Fe3InSn5 (No. 191) by DFT-r2SCAN → magnetisation 0.43 T, spin polarisation at Fermi level 2 %
MnFe3(PO4)4 (No. 31) by r²SCAN+U → magnetisation 0.042 T
NpBr4 (No. 13) by r²SCAN+rVV10 → magnetisation 0.20 T
ZrTi2In4 (No. 139) by DFT-r2SCAN → magnetisation 0.11 T, spin polarisation at Fermi level -20 %
Pu5Ga3 (No. 140) by DFT-r2SCAN → magnetisation 1.71 T, spin polarisation at Fermi level 52 %
Cs2KMn(CN)6 (No. 14) by DFT-r2SCAN → magnetisation 0.066 T
Sc6Hf2Zr (No. 187) by DFT-r2SCAN → magnetisation 0.14 T, spin polarisation at Fermi level -7 %
CoOCl2 (No. 71) by r²SCAN+U+rVV10 → magnetisation 0.61 T, spin polarisation at Fermi level -30 %
ZrMn2Ge2 (No. 139) by DFT-r2SCAN → magnetisation 0.73 T, spin polarisation at Fermi level 4 %
Ba5Ag3 (No. 140) by DFT-r2SCAN → magnetisation 0.012 T, spin polarisation at Fermi level 10 %
Hf3WFe8 (No. 160) by DFT-r2SCAN → magnetisation 1.13 T, spin polarisation at Fermi level 6 %
Ti2Mn2Fe2GeSi (P-4m2) by DFT-r2SCAN → magnetisation 1.01 T, spin polarisation at Fermi level -25 %
Ce2Rh2Ga (No. 15) by DFT-r2SCAN → magnetisation 0.19 T, spin polarisation at Fermi level 47 %
α″-Fe8N by DFT-r2SCAN → magnetisation 2.43 T, spin polarisation at Fermi level -39 % [expt.: saturation magnetisation = 2.3 T (α'', bulk material)]
Y10CoAl3 (No. 194) by DFT-r2SCAN → magnetisation 0.046 T, spin polarisation at Fermi level 23 %
Sr5Si3F (I4/mcm) by DFT-r2SCAN → magnetisation 0.044 T, spin polarisation at Fermi level -67 %
Ba3ScAl2O8 (C2/m) by DFT-r2SCAN → magnetisation 0.055 T
Rb2CeP2S7 (No. 5) by r²SCAN+rVV10 → magnetisation 0.035 T
NiPd9Pt2 (No. 123) by DFT-r2SCAN → magnetisation 0.32 T, spin polarisation at Fermi level -58 %
Pu7O12 (No. 148) by DFT-r2SCAN → magnetisation 1.30 T, spin polarisation at Fermi level 100 %
Li2HgPuCl8 (No. 10) by r²SCAN+U → magnetisation 0.15 T
BaScF6 (No. 166) by DFT-r2SCAN → magnetisation 0.097 T, spin polarisation at Fermi level -100 %
Sr2NpS4 (No. 55) by r²SCAN+rVV10 → magnetisation 0.19 T
Al9CrO12(BO3)2 (No. 1) by r²SCAN+U → magnetisation 0.11 T